Simulation summary

* MoNBr$_3$* dissociation to MoNBr$_2$* and Br* on the Mo/N termination of β-Mo$_2$N(001): harmonic transition-state theory on rev-vdW-DF2 (remark: this method missed its lab check on barriers) log10 k$_{fwd}$ (s⁻¹) at 200 °C 12.1, log10 k$_{fwd}$ (s⁻¹) at 300 °C 12.1, log10 k$_{fwd}$ (s⁻¹) at 400 °C 12.2, 300 °C reverse rate constant per site at unit coverages, log10(k/s⁻¹) 10.9
* amorphous ternary oxide containing gallium and zinc in a mole ratio of 1 to 5, O atom (neighbours Ga at 1.84 Å (which has 4 O), Zn at 1.98 Å (4 O), Zn at 2.06 Å (4 O), Zn at 2.09 Å (4 O); 3.83 Å from the defect) at interstitial H (charge -1; as H on metal; nearest metals Zn at 1.6 Å, Zn at 1.7 Å, Ga at 3.3 Å, Zn at 3.4 Å and Zn at 3.5 Å): r2SCAN meta-GGA (remark: not checked against measurements; a learned potential made the glass; usually not the lowest form at this charge; includes a lasting rearrangement of the glass; without the cell's charged background, about 0.2 eV higher per unit of positive charge; with the core hole its sign may differ) initial-state O 1s core-level binding energy shift relative to the O average in the defect-free film 0.32 eV, change in the atom's initial-state O 1s binding energy on introducing the defect 0.85 eV
* Si0.5Ge0.5(100)-(2×1), with one F on each dimer atom, etch step (*GeF)(*Si)2SiF + HF(g) → (*Si)2SiF2 + *GeHF (HF breaking the Si-Ge dimer bond), at the Si that starts bonded to F at 1.60, Si at 2.35, Si at 2.36 and Ge at 2.47 Å, whose 2.47 Å bond breaks, 1.22 nm² cell: transition-state theory on r2SCAN+rVV10 (remark: this method missed its lab check on barriers; one random arrangement of the alloy) log10(k/s⁻¹) for barrier crossing from the adsorbed state at 25 °C -9.9, log10(k/s⁻¹) for barrier crossing from the adsorbed state at 250 °C -0.2, log10(k/s⁻¹) for barrier crossing from the adsorbed state at 600 °C 5.0
* bare Co(0001), C atom (in C5MoO5; bonded to O and Mo, and to 2 Co of the surface) of the adsorbed product of the step Mo(CO)6 → Mo(CO)5* + CO*, coverage 1.19 per nm²: r2SCAN ΔSCF on r2SCAN+rVV10 geometries (remark: not checked against measurements; the product may have lower forms) C 1s core-level shift (work function of the adsorbate-free surface added) with respect to C bound to O and Mo in gaseous molybdenum hexacarbonyl -2.88 eV, initial-state part of the C 1s shift (relative to C bonded to O and Mo in gaseous hexacarbonylmolybdenum, after adding the adsorbate-free surface's work function) 0.25 eV, final-state (screening) part of the C 1s shift (relative to C bonded to O and Mo in gaseous hexacarbonylmolybdenum, after adding the adsorbate-free surface's work function) -3.13 eV